r2SCAN meta-GGA predicts that ZrCuAgZn (F-43m) has a volume of 16.2 Å³ per atom.
r²SCAN shifted to the HSE06 gap gives LaInTeO6 (P-31c) a refractive index at 589 nm (E ⊥ c) of 1.91 and a refractive index n in the crystallographic c direction at λ = 589 nm of 1.88.